Compound & Case & Theory & Remark & Water coverage [H2O per nm²] \\
\hline
(101) face of the Pbcn phase of Hf$_{0.5}$Zr$_{0.5}$O$_{2}$ & Δμ$_{H2O}$ = -1.0 eV relative to a free H2O molecule at 0 K, lowest-energy termination found & r2SCAN+rVV10 & not checked against measurements & 7.3 \\